a-Ga2O3, Ga atom (neighbours O at 1.84, 1.86, 1.86 and 1.86 Å; nearest metal Ga at 3.08 Å; 4.13 Å from the defect) at an O vacancy holding one H (charge 0; as H on metal; the missing O was bonded to 3 Ga; nearest metals Ga at 1.7 Å, Ga at 1.9 Å, Ga at 2.1 Å, Ga at 2.8 Å and Ga at 3.1 Å)
functional: LAK on r2SCAN geometries
remark: not checked against measurements; a learned potential made the glass; the isotropic part lacks core polarization; this form is never the stable one in HSE06
⁶⁹Ga Fermi-contact hyperfine constant: 223 MHz
⁶⁹Ga hyperfine tensor principal component with the smallest absolute value: 216 MHz
intermediate-magnitude ⁶⁹Ga A-tensor principal component: 217 MHz
⁶⁹Ga HFC tensor principal value of greatest magnitude: 235 MHz

InP (F-43m) with Si on 3.12% of the P sites (6.1×10²⁰ cm⁻³), periodic array of neutral dopants, at the undoped r2SCAN+rVV10 lattice, no spin-orbit coupling
functional: HSE06 on r2SCAN geometries
remark: this method missed its lab check
calculated energy gap change due to doping, between the band edges of host character: -0.084 eV

dissociation of adsorbed SiH2Cl2 into SiH2Cl* and Cl* on Si-terminated CoSi2(111)
functional: RPBE//rev-vdW-DF2
transition-state level on the energy profile, with the gas-phase reactant as zero: 1.19 eV

Si(100)-(2×1), with one H on each dimer atom, etch step (*Si)2(*SiH)GeF + HF(g) → (*Si)(*SiH)GeF2 + *SiH (HF breaking the Ge-Si back bond; Ge in place of the reacting Si atom), 1.18 nm² cell
functional: HSE06-D3(BJ)//r2SCAN+rVV10
remark: not checked against measurements
E_ads before reaction (negative = bound): -0.48 eV
reaction energy ΔE_r from the isolated reactants to the product: 0.17 eV

amorphous HfF4, reaction HfBr3* + F* → Hf vacancy + HfFBr3(g) at a top Hf atom (originally bonded to 6 F), 1.39 nm² cell
functional: RPBE//r2SCAN+rVV10
remark: not checked against measurements; a state may be metastable; one site of one small amorphous model
desorption energy of the volatile etch product: -0.11 eV

Rh4Pb5 (Fmmm), r2SCAN structure, axes a < b < c
functional: DFT (r2SCAN)
average Fermi velocity: 4.73 ×10⁵ m/s

O2* on O-precovered Ir(111), 5.8 O nm⁻², slab area 1.03 × 10⁻¹⁴ cm² per cell
functional: rev-vdW-DF2
net charge of the adsorbed species by Bader analysis: -0.64 e
adsorption-induced work function shift Δφ: 0.22 eV
highest harmonic vibrational frequency of the adsorbate: 724 cm⁻¹

3C-SiC (F-43m), Sb_{Si}
functional: hybrid DFT (HSE06)
minimum Sb–C interatomic distance in charge state +1: 2.05 Å
magnitude of the Sb displacement from its lattice site for defect charge +1: 0.00 Å

amorphous Al2O3 with 7.2 OH per nm², reaction C4H7O2* + H* → C3H8 + CO2* at a full inhibitor layer of butanoic acid (bound by nPrCOOH + OH* → C4H7O2* + H2O; 4.5 per nm²), 1.11 nm² cell
functional: ωB97M-V//r2SCAN+rVV10
remark: r2SCAN+rVV10 missed its lab check on layers' densities and losses; a product that is written as adsorbed lies loose; one patch of a glass that a learned potential made; other bonds change too; the slab has a lower form
ΔE_rxn to the adsorbed products: 0.65 eV
ΔE_rxn to the separated products: 0.95 eV
desorption energy of the gaseous by-product: 0.30 eV

the gas-phase protolysis SiHCl3 + (CH3)3CNH2 → SiCl3NHC(CH3)3 + H2
functional: transition-state theory with Eckart tunneling on CCSD(T)//ωB97X-D3(BJ)
remark: the same calculation in ωB97M-V missed its lab check on rates
log₁₀[k_∞(100 °C)/(cm³ molec⁻¹ s⁻¹)]: -35.7
log₁₀[k_∞(200 °C)/(cm³ molec⁻¹ s⁻¹)]: -31.6
log₁₀[k_∞(300 °C)/(cm³ molec⁻¹ s⁻¹)]: -28.8
log₁₀[k_∞(400 °C)/(cm³ molec⁻¹ s⁻¹)]: -26.8

B31 NiSi, V_{Si}-mediated B_{Si} diffusion, path: the lowest for long-range travel along one line
functional: DFT (PBEsol)
remark: not checked against measurements
diffusion barrier: 0.97 eV

aqueous cleavage of the Si-O bond of Si(OH)3-OH by HF with H3PO4, associative route in 1 M pre-associated etchant with 3 extra explicit solvent waters
functional: ωB97M-V/SMD//B3LYP-D4
remark: this method missed its lab check
E_el(reactant complex) − E_el(separated reactants): -36.2 kJ/mol
ΔE_elec of TS1 (Si–F formation, H transfer) vs. separated reactants: -14.8 kJ/mol
electronic energy of formation of the first intermediate (adduct) from the isolated reactants: -39.4 kJ/mol
ΔE(TS2, H transfer) relative to separated reactants: -34.7 kJ/mol
E_elec rel. to isolated reactants (2nd intermediate, adduct): -56.1 kJ/mol
third-step (Si–O bond scission) transition-state electronic energy relative to the reactants at infinite separation: -46.6 kJ/mol